{"formula": "P42/nmc-phase ZrO2 whose cation sites are 6.25% Dy and whose O sites are 1.56% vacant, the vacancies compensating the dopant", "case": "zero stress, one Zr30Dy2O63 special quasirandom structure (SQS)", "xc": "HSE06", "remark": "not checked against measurements", "mean optical permittivity": 4.68}
{"formula": "ZrO2 with the monoclinic P21/c structure, Ga acceptors on 6.25% of the cation sublattice, O-site vacancies (1.56%) providing charge compensation", "case": "+2% biaxial strain relative to the polar phase's (111) plane, lowest-energy orientation for this phase, one Zr30Ga2O63 SQS cell", "xc": "r2SCAN", "remark": "not checked against measurements", "mean optical permittivity": 4.94}
{"formula": "P42/nmc-phase HfO2 whose cation sites are 6.25% Er and whose O sites are 1.56% vacant, the vacancies compensating the dopant", "case": "zero stress, one Hf30Er2O63 special quasirandom structure (SQS)", "xc": "HSE06", "remark": "not checked against measurements; the tetragonal cell is distorted, and is tetragonal only on average", "mean optical permittivity": 4.39}
{"formula": "P42/nmc-phase ZrO2 whose cation sites are 3.12% Ba and whose O sites are 1.56% vacant, the vacancies compensating the dopant", "case": "-2% biaxial strain relative to the polar phase's (001) plane, lowest-energy orientation for this phase, one Zr31BaO63 SQS cell", "xc": "PBEsol", "remark": "not checked against measurements", "mean optical permittivity": 5.53}
{"formula": "t-phase HfO2 (space group P42/nmc) with 6.25 cation% Al and 6.25 cation% Ta", "case": "zero stress, one Hf28Al2Ta2O64 special quasirandom structure (SQS)", "xc": "r2SCAN", "remark": "not checked against measurements; the tetragonal cell is distorted, and is tetragonal only on average", "mean optical permittivity": 4.60}
{"formula": "monoclinic (P21/c) Hf0.5Zr0.5O2 with P on 12.5% of the cation sites and compensating vacancies on 3.12% of the cation sites", "case": "stress-free, one quasi-random Zr14Hf13P4O64 cell", "xc": "r²SCAN+rVV10", "remark": "not checked against measurements", "mean optical permittivity": 4.46}
{"formula": "polar orthorhombic (Pca21) HfO2 with Be on 3.12% of the cation sites and compensating vacancies on 1.56% of the O sites", "case": "stress-free, one quasi-random Hf31BeO63 cell", "xc": "HSE06", "remark": "not checked against measurements", "mean optical permittivity": 4.34}
{"formula": "tetragonal (P42/nmc) HfO2 with Sn on 6.25% of the cation sites and uncompensated vacancies on 3.12% of the O sites", "case": "stress-free, one quasi-random Hf30Sn2O62 cell", "xc": "PBEsol", "remark": "not checked against measurements; the tetragonal cell is distorted, and is tetragonal only on average; the cell is held, and may deform if free", "mean optical permittivity": 5.34}
{"formula": "Hf0.5Zr0.5O2, tetragonal, S.G. P42/nmc, 6.25% of cation sites occupied by Ti", "case": "-1% biaxial strain relative to the polar phase's (111) plane, lowest-energy orientation for this phase, one Hf15Zr15Ti2O64 SQS cell", "xc": "r2SCAN", "remark": "not checked against measurements; the tetragonal cell is distorted, and is tetragonal only on average", "mean optical permittivity": 4.89}
{"formula": "P42/nmc-phase ZrO2 whose cation sites are 18.8% Tm and whose O sites are 4.69% vacant, the vacancies compensating the dopant", "case": "zero stress, one Zr26Tm6O61 special quasirandom structure (SQS)", "xc": "r2SCAN", "remark": "not checked against measurements; the tetragonal cell is distorted, and is tetragonal only on average; nearer to cubic than to tetragonal", "mean optical permittivity": 4.84}
{"formula": "m-phase HfO2 (P21/c) containing lanthanum at 3.12% and niobium at 3.12% of all cations", "case": "zero stress, one Hf30LaNbO64 special quasirandom structure (SQS)", "xc": "HSE06", "remark": "not checked against measurements", "mean optical permittivity": 4.31}
{"formula": "aluminum- and germanium-doped Pca2_1 HfO2 with the two dopants on 12.5% and 6.25% of the cation sites respectively and 3.12% of the O sites vacant for charge compensation", "case": "zero stress, one Hf26Al4Ge2O62 special quasirandom structure (SQS)", "xc": "r2SCAN", "remark": "not checked against measurements; the polar phase is strongly distorted", "mean optical permittivity": 4.45}
{"formula": "P21/c monoclinic HfO2 with cation-site Y (6.25%) and anion-site F (3.12%)", "case": "zero stress, one Hf30Y2O62F2 special quasirandom structure (SQS)", "xc": "r2SCAN", "remark": "not checked against measurements", "mean optical permittivity": 4.45}
{"formula": "Sc,Ta-codoped polar orthorhombic Hf0.5Zr0.5O2 (Pca2₁) with 3.12% Sc and 3.12% Ta on the cation sites", "case": "zero stress, one Hf15Zr15ScTaO64 special quasirandom structure (SQS)", "xc": "PBEsol", "remark": "not checked against measurements", "mean optical permittivity": 5.36}
{"formula": "Y-doped ferroelectric orthorhombic HfO2 (Pca2_1, 12.5% of cation sites) with charge-compensating vacancies on 3.12% of the O sites and the dopants successively filling adjacent cation planes perpendicular to the a axis", "case": "no external stress, supercell composition Hf28Y4O62", "xc": "r²SCAN+rVV10", "remark": "not checked against measurements", "mean optical permittivity": 4.59}
{"formula": "polar orthorhombic ZrO2 (Pca2₁) with N on 6.25% of anion sites, charge-compensated by vacancies on 3.12% of O sites", "case": "no external stress, supercell composition Zr32O58N4", "xc": "LDA", "remark": "not checked against measurements; the polar phase is strongly distorted; a more distorted form of the stress-free polar phase is lower", "mean optical permittivity": 5.72}